With r2SCAN+rVV10, we obtain for Cd2Ge2As3P in C2 a bulk modulus B0 of 67 GPa.

With DFT (r2SCAN), we obtain for Pd3TiO8 in No. 6 a bulk modulus B0 of 84 GPa.

With r2SCAN+U, we obtain for Cu3Mg2TaO6 in P63/mcm a net magnetization of 0.00 μ_B/atom.

With AMSET (on HSE06's bands), we obtain for Y2MgCS2 in No. 164 (wavelength: 850, thickness: 600, diameter: 5, bias: 1.2, gap: HSE06, bands: hse06) a photodiode electron mobility μn of 142.6 cm² V⁻¹ s⁻¹ and a hole mobility in the photodiode of 18.6 cm² V⁻¹ s⁻¹.

Calculations on KNa2Pb3Mg3In3Se12 in No. 23 with DFT (r2SCAN) yield a ρ of 5.67 g/cm^3, an energy relative to the most stable decomposition products of 93 meV/atom and a cohesive energy per atom of 3.22 eV/atom.

With DFT (r2SCAN), we obtain for the (10-1) surface of RbLu7Ga6Si2O24 in C2 an ionization energy of 6.24 eV.

With DFT (r2SCAN), we obtain for NaTa3Ir3CuSnGeSb2 in No. 160 an energy relative to the most stable decomposition products of 26 meV/atom and a cohesive energy per atom of 5.70 eV/atom.

Calculations on HgTiO3 in R-3 with r2SCAN+rVV10 yield a cell volume per atom of 12.2 Å^3/atom.

Calculations on Cd4Se3S in P-43m (temperature: 300) with Boltzmann equation in r2SCAN yield an average κL at 300 K (BTE, r2SCAN) of 7.21 W/m·K, a lattice thermal conductivity along the least conductive direction at 300 K (BTE, r2SCAN) of 7.21 W/m·K, a lattice thermal conductivity anisotropy ratio κ_max/κ_min at 300 K (BTE, r2SCAN) of 1.00, a mean relative phonon linewidth at 300 K (r2SCAN) of 2.6 % and a fraction of the phonon thermal conductivity carried by interband tunneling at 300 K (r2SCAN BTE) of 2.16 %.

Calculations on Bi4Ti3O12 in I-43d with DFT-PBEsol yield a rigidity modulus of 30 GPa and a Young's modulus E of 74 GPa.

With DFT (r2SCAN), we obtain for a (211)-oriented YMnCo4 surface in No. 216 a specific surface energy of 2.01 J/m^2.

With DFT (r2SCAN), we obtain for AgCuO3 in No. 9 a net magnetization of 0.00 μ_B/atom.